{"compound": "the gas-phase dissociative ionization e⁻ + RhH(CO)3 → Rh(CO)3 + H⁺ + 2 e⁻", "method": "PBE0-D3(BJ)//ωB97X-D3(BJ)", "remark": "not checked against measurements", "thermochemical threshold at 0 K [eV]": 16.55}
{"compound": "gas-phase reaction Ga(CF3)Cl2 → Ga(CF3)Cl + Cl", "method": "ωB97M-V//PBE0-D3(BJ)", "remark": "not checked against measurements", "bond-breaking enthalpy at 298 K [kJ/mol]": 409.3, "Gibbs free energy change of the reaction at 298 K and 1 bar [kJ/mol]": 370, "Gibbs free energy change of the reaction at 500 K and 1 bar [kJ/mol]": 343, "Gibbs free energy change of the reaction at 700 K and 1 bar [kJ/mol]": 316}
{"compound": "gaseous BH(OH2)", "system": "name: aquahydridoboron", "method": "binary-encounter-Bethe (BEB) theory on Hartree-Fock orbitals with an ωB97M-V threshold", "remark": "not checked against measurements; a structure keeps a stray imaginary mode", "rate coefficient for ionization by electron impact (Maxwell–Boltzmann distribution, k_BT_e = 2 eV) [m³/s]": 9.7e-16, "rate coefficient for ionization by electron impact (Maxwell–Boltzmann distribution, k_BT_e = 3 eV) [m³/s]": 4.3e-15, "rate coefficient for ionization by electron impact (Maxwell–Boltzmann distribution, k_BT_e = 5 eV) [m³/s]": 1.7e-14, "rate coefficient for ionization by electron impact (Maxwell–Boltzmann distribution, k_BT_e = 10 eV) [m³/s]": 5.7e-14}
{"compound": "Al-terminated Al3Ti(110) with one Al atom in the surface plane replaced by Sn", "method": "r2SCAN+rVV10 on rescaled rev-vdW-DF2 geometries", "remark": "the same calculation in rev-vdW-DF2 missed its lab check on pure metals", "impurity formation energy E_form for Sn in place of Al, relative to the elemental solids α-Sn and Al [eV]": -0.43, "ΔE_seg (this site minus the equivalent site at 5.4 Å depth) [eV]": -0.86}
{"compound": "(-111)-oriented monoclinic ZrO2 after surface hydroxylation (4.5 × 10¹⁴ OH/cm² in bridging sites)", "system": "surface Zr atom (bonded to 6 O, and to S of the adsorbate; 1.2 Å below the adsorbate-free surface's top heavy atom) beside reacted HexSH (split into C6H13S (on Zr) and H (on O)), surface concentration Γ = 0.75 nm⁻²", "method": "PBEsol ΔSCF on r2SCAN+rVV10 geometries", "remark": "its lab check passed, but had no case like this; other products may be lower; less sure for a transition metal in a compound", "Zr 3d5/2 chemical shift referenced to the substrate's own Zr 3d5/2 line [eV]": -0.07}
{"compound": "third transition state in the aqueous cleavage of the Si-N bond of Si(NH2)2(OH)-NHSiH3 (a cluster model of silicon nitride) by water (helped by acetic acid)", "system": "3 further explicit waters, etchant at 1 mol/L, associative path; at this point: 2 H transfers", "method": "ωB97M-V/SMD//B3LYP-D4", "Wiberg bond index (WBI) for the Si-N bond to the departing group": 0.76, "IAO charge on the central Si atom [e]": 1.77, "q_IAO(leaving N) [e]": -1.18}
{"compound": "an interstitial N2 molecule in amorphous In-Ga oxide (In:Ga = 2:1)", "system": "mean over sites beside voids, Fermi level at the conduction band minimum, against N2 gas", "method": "HISS", "remark": "a learned potential made the glass; not checked against measurements; without dispersion", "defect formation energy, q = 0 [eV]": 1.67}
{"compound": "gaseous TaMeCl⁺", "system": "triplet, cation of: chloro(methyl)tantalum", "method": "B2GP-PLYP-D3(BJ)//ωB97X-D3(BJ)", "remark": "the singlet is spin-contaminated, so the true gap is probably about twice this", "E(singlet) − E(triplet) [eV]": 0.15}
{"compound": "hydroxylated α-cristobalite SiO2(101) (single silanols, 4.9 OH/nm²)", "system": "C atom (in C13H17Hf; bonded to 3 H and C; one of 2 alike) of the adsorbed product of the step O-H* + Hf(MeCp)2Me(OMe) → O-Hf(MeCp)2Me* + MeOH, surface concentration Γ = 0.61 nm⁻²", "method": "PBEsol ΔSCF on r2SCAN+rVV10 geometries", "remark": "not checked against measurements; the product may have lower forms", "core-level C 1s binding-energy shift (relative to C bonded to 3 H and C in gaseous Hf(MeCp)2Me(OMe)) [eV]": -0.33}
{"compound": "elementary step Ti(NH2)Cl* → Ti(NH2)* + Cl* at the N/Ti-terminated (100) surface of TiN", "method": "optB88-vdW//rev-vdW-DF2", "remark": "the same calculation in rev-vdW-DF2 missed its lab check", "activation energy from the adsorbed reactant [eV]": 1.60}
{"compound": "OH-terminated amorphous Al2O3 (7.2 OH nm⁻²)", "system": "reaction O-H* + MoO2Cl2 → O-MoO2Cl* + HCl at a full inhibitor layer of methanesulfonic acid (bound by MeSO3H + OH* → CH3SO3* + H2O; 3.6 per nm²), less one molecule per cell,, 1.11 nm² surface unit cell, gas-phase pressure of 10 Pa", "method": "transition-state theory on r2SCAN+rVV10", "remark": "not checked against measurements; one patch of a glass that a learned potential made; the slab has a lower form; with estimated vibrations", "base-10 logarithm of the per-site net rate in s⁻¹ at 250 °C, assuming no competing reactions": -0.7, "base-10 logarithm of the per-site net rate in s⁻¹ at 400 °C, assuming no competing reactions": -0.7, "base-10 logarithm of the per-site net rate in s⁻¹ at 550 °C, assuming no competing reactions": -0.6}
{"compound": "β-Ga2O3", "system": "chlorine–carbon defect pair (Cl_O–C_O), charge +1, on the O site with 3 Ga at 1.84 to 1.94 Å, atom: C with 1 O at 1.61 Å and 3 Ga at 1.94 to 1.95 Å, part of the defect", "method": "r2SCAN ΔSCF", "remark": "such values missed their lab check; less sure, as charge may have moved towards the hole", "C 1s core-level binding energy shift relative to interstitial C in charge state +4 [eV]": -7.80, "final-state relaxation contribution to the C 1s BE shift (reference: C interstitial at charge +4) [eV]": -0.91}
{"compound": "cubic Rh", "space_group": "Fm-3m, No. 225", "system": "under (111)[1-10] shear, all other stress components relaxed", "method": "RPBE", "remark": "not checked against measurements", "shear strain (engineering) at peak stress [%]": 15.1}
{"compound": "a-InGaZnO4 (cooling rate 3 K/ps)", "system": "O atom (bonded to 1 In, 1 Ga and 2 Zn; 3.60 Å from the defect) at an O vacancy (charge +2; the missing O was bonded to 1 In and 2 Ga; nearest metals Ga at 2.2 Å, In at 2.5 Å, Ga at 2.7 Å, Ga at 3.2 Å and In at 3.7 Å)", "method": "r2SCAN", "remark": "not checked against measurements; a learned potential made the glass; includes a lasting rearrangement of the glass; without the cell's charged background, about 0.2 eV higher per unit of positive charge; with the core hole its sign may differ", "O 1s binding energy shift in the initial-state approximation, relative to the O mean in the pristine film [eV]": 0.12, "O 1s binding energy shift without final-state effects, relative to the same atom in the absence of the defect [eV]": -0.08}
{"compound": "CsCl-type RuAl(110) / N-terminated rock-salt TaN(111) (7 atomic planes) / CsCl-type RuAl(110) junction", "system": "bottom/middle/top, surface cell ratio 8:12:8, ε_max = 3%, in-plane rotation of close-packed rows between adjacent crystals 7° (lower interface), 7° (upper interface)", "method": "LAK + Landauer transport", "remark": "the same calculation in r2SCAN missed its lab check on sharp joins of pure metals; an idealized interface; a layer is distorted or partly rebuilt", "specific resistance [fΩ m²]": 5.15, "mean electron reflectance [%]": 87.5, "Landauer–Büttiker conductance per unit area [×10¹⁵ S/m²]": 0.1697}
{"compound": "the gas-phase dissociative ionization e⁻ + GaH2Br → GaHBr + H⁺ + 2 e⁻", "method": "CCSD(T)//ωB97X-D3(BJ)", "remark": "not checked against measurements", "thermochemical threshold at 0 K [eV]": 16.93}
{"compound": "the reaction CH2NCH* → CHNCH* + H* on Ir(111)", "method": "harmonic transition-state theory on rev-vdW-DF2", "remark": "this method missed its lab check on barriers", "log10 of the forward rate constant in s⁻¹ at 200 °C": 5.8, "log10 of the forward rate constant in s⁻¹ at 300 °C": 7.1, "log10 of the forward rate constant in s⁻¹ at 400 °C": 8.0, "log10 of the reverse rate constant in s⁻¹ at 300 °C, per site at unit coverages": 8.2}
{"compound": "monoclinic HfO2", "space_group": "P21/c", "system": "F on O's site next to N on O's site, charge -1, spin 1/2, on the O site with 4 Hf at a mean 2.20 Å and the O site with 3 Hf at a mean 2.08 Å, about C1 symmetry, nucleus: Hf with 7 O at 2.04 to 2.24 Å, 3.53 Å from the atom with the most spin", "method": "HSE06", "Voronoi spin population of the atom [electrons]": 0.011, "d contribution to the site's PAW-sphere spin magnetisation [electrons]": 0.010}
{"compound": "amorphous indium gallium zinc oxide with an atomic ratio of In:Ga:Zn = 1:3:6", "system": "O atom (bonded to 1 In and 3 Zn; 3.31 Å from the defect) at an O vacancy holding one H (charge -1; as H on metal; the missing O was bonded to 2 In, 1 Ga and 1 Zn; nearest metals In at 2.0 Å, Zn at 2.0 Å, Ga at 2.5 Å, In at 2.6 Å and Zn at 3.1 Å)", "method": "r2SCAN", "remark": "not checked against measurements; a learned potential made the glass; the structure isn't a minimum in HSE06; metals trap two of the electrons, and in HSE06 such forms are almost never as stable as charge +1; includes a lasting rearrangement of the glass; without the cell's charged background, about 0.2 eV higher per unit of positive charge; with the core hole its sign may differ", "O 1s binding energy shift in the initial-state approximation, relative to the O mean in the pristine film [eV]": -0.08, "O 1s binding energy shift without final-state effects, relative to the same atom in the absence of the defect [eV]": 0.10}
{"compound": "cluster of 4 Cu atoms on Cu(100)", "system": "most favorable adsorption geometry found, cluster unreacted with the surface", "method": "PBEsol", "remark": "the same calculation in r2SCAN+rVV10 missed its lab check; a larger cell may hold a lower, longer shape", "average adatom–adatom binding energy per atom of the cluster, isolated-adatom reference (positive = attractive) [eV]": 0.34, "detachment energy of one atom to an isolated adatom [eV]": 0.55, "formation energy per metal atom (reference: bulk metal) [eV]": 0.37, "mean adsorption energy per atom relative to free atoms (positive = exothermic) [eV]": 3.70, "ΔE of fission into supported clusters of size 2 and 2 [eV]": 0.61}
{"compound": "bilayer of H-WSTe (S-W-Te from the bottom) on WSe2 in AbA BcB stacking", "system": "site order bottom to top, uppercase = anion, coherently strained layers", "method": "rev-vdW-DF2 in Quantum ESPRESSO on VASP's geometries", "remark": "not checked against measurements; a Janus layer's step is sensitive to this code's pseudopotentials", "electrostatic potential of the top vacuum region relative to the bottom one [mV]": 1237.3}
{"compound": "amorphous In-Ga oxide (In:Ga = 1:2)", "system": "In atom (neighbours O at 2.09, 2.14, 2.18, 2.28 and 2.42 Å; nearest metal In at 3.13 Å; 2.01 Å from the defect) at an O vacancy (charge +1; the missing O was bonded to 2 In and 1 Ga; nearest metals Ga at 1.7 Å, In at 2.0 Å, In at 2.3 Å, Ga at 3.4 Å and Ga at 3.4 Å)", "method": "LAK on r2SCAN geometries", "remark": "not checked against measurements; a learned potential made the glass; the isotropic part lacks core polarization; this form is never the stable one in HSE06", "isotropic ¹¹⁵In HFCC [MHz]": 1172, "smallest-magnitude principal value of the ¹¹⁵In hyperfine tensor [MHz]": 1133, "middle eigenvalue of the In-115 hyperfine matrix (ordered by magnitude) [MHz]": 1135, "¹¹⁵In hyperfine coupling tensor principal component (largest in magnitude) [MHz]": 1248}
{"compound": "the reactant complex of the gas-phase abstraction Ni(tmeda)Cl2 + H → Ni(CH3N(CH2)CH2CH2N(CH3)CH3)Cl2 + H2", "system": "doublet; tmeda: tetramethylethylenediamine", "method": "ωB97X-D3(BJ)", "r_C–H (bond cleaved in the reaction) [angstrom]": 1.10, "C–H Mayer BO (bond cleaved in the reaction)": 0.95, "H–H distance (bond formed in the reaction) [angstrom]": 2.66, "H–H Mayer bond order (bond formed in the reaction)": 0.00}
{"compound": "bare W(110)", "system": "reaction [C3H7O]* + Hf(NMe2)4 → NMe2* + [C3H7O]Hf(NMe2)3 (Hf(NMe2)4 = tetrakis(dimethylamido)hafnium) at a full inhibitor layer of isopropanol (bound by iPrOH → C3H7O* + ½ H2; 4.0 per nm²), 1.48 nm² cell, gas at 10 Pa", "method": "transition-state theory on optB88-vdW//r2SCAN+rVV10", "remark": "not checked against measurements; a structure isn't fully relaxed; from a constrained structure, not a true saddle; includes a rearrangement of the surface; the final products' energy is unknown; the top may be a constrained point on the way into the layer; with estimated vibrations", "base-10 logarithm of the per-site net rate in s⁻¹ at 150 °C, assuming no competing reactions": -24.9, "base-10 logarithm of the per-site net rate in s⁻¹ at 250 °C, assuming no competing reactions": -21.4, "base-10 logarithm of the per-site net rate in s⁻¹ at 350 °C, assuming no competing reactions": -19.1}